compound  space group  method  volume [Å³/atom]
rhombohedral magnesium cadmium sulfide (Mg2Cd3S5)  R-3m  GGA-PBEsol  18.8